DFT results

crystal; space group; functional; result
tetragonal LiAg2PSe4; I-4, tetragonal; r2SCAN shifted to the HSE06 gap; "calculated absorption onset relative to the band gap 0.30 eV; direct absorption edge (α = 10 μm⁻¹) 2.58 eV; α at 589 nm (direct transitions only) 0.00 per μm; η_max of an ideal 0.5 μm thick solar cell (direct transitions only) 15.8 %"
NbGe2; I4/mmm; r²SCAN; "number of electrons in occupied 4d states per Nb atom 4.4; occupied Nb 4d band centre relative to E_F -2.04 eV; number of electrons in occupied 4s states per Ge atom 1.3; occupied Ge 4s band centre relative to E_F -8.14 eV; number of electrons in occupied 4p states per Ge atom 2.6; occupied Ge 4p band centre relative to E_F -3.28 eV"
orthorhombic Fe2ZrGa; Pmma, orthorhombic; r²SCAN; "EFG V_zz (Zr) -6.15 ×10²¹ V/m²; zirconium electric field gradient (EFG) asymmetry parameter 1; Zr quadrupolar coupling constant C_Q (absolute value) 26.2 MHz; highest zero-field quadrupole resonance frequency of the Zr nuclei 6.92 MHz; EFG V_zz (Ga) 6.51 ×10²¹ V/m²; gallium electric field gradient (EFG) asymmetry parameter 0.56"
triclinic Ca2Fe(BO3)2; P-1, triclinic; r2SCAN+U; maximum spin moment within an atomic sphere 3.45 Bohr magnetons
tetragonal Pd12InBi3; P4/mmm, tetragonal; r²SCAN; E_form -0.30 eV atom⁻¹
hexagonal Ca3CuIn3Sn2; P-62m, hexagonal; r²SCAN; "hyperbolic window width 0.01 eV; interband ε_2 averaged over 800–2500 nm 33"
rhombohedral SrBiO3; R-3, rhombohedral; r²SCAN; "elastic shear modulus 36.7 GPa; modulus of elasticity in tension 97.3 GPa; Poisson's ratio (μ) 0.33; D_calc 6.88 g/cc; K 87.4 GPa; A^U 0.41"
orthorhombic CaLaNiAu; Amm2, orthorhombic; r²SCAN; volume per atom 24.3 Å³/atom
tetragonal CaRhGa5; P4/mmm, tetragonal; r²SCAN; resistivity × MFP, worst axis 19.6 ×10⁻¹⁶ Ω m²
Sr3Ca3Pd4; Amm2; r²SCAN; "mean Sr Bader volume 25.5 Å^3; mean Ca Bader volume 16.3 Å^3; mean Pd Bader volume 37.6 Å^3"
tetragonal Ti2WNi; P4/mmm, tetragonal; r²SCAN; compression modulus 181 GPa
monoclinic Hg2PCl2; C2/m, monoclinic; r2SCAN+rVV10; "elastic shear modulus 17.3 GPa; modulus of elasticity in tension 47.1 GPa; Poisson's ratio (μ) 0.37; D_calc 7.09 g/cc; K 56.6 GPa; A^U 2.0"
rhombohedral Sr4Rh9Ga5; R-3m, rhombohedral; r²SCAN; "lightness in the CIE L*a*b* color space 81; CIE 1976 a* coordinate -2; CIELAB b* 4; chroma in the CIE L*a*b* colour space 5"
monoclinic BaBSe3; P21/c, monoclinic; r2SCAN+rVV10; energy separation between the two highest valence bands 0.00 eV
Co4SbAs3; Pm; r²SCAN; "elastic shear modulus 70.8 GPa; modulus of elasticity in tension 177 GPa; Poisson's ratio (μ) 0.25; D_calc 8.42 g/cc; K 113 GPa; A^U 0.41"
orthorhombic LaY2RhAl3Si2; Amm2, orthorhombic; r²SCAN; E_form -0.85 eV atom⁻¹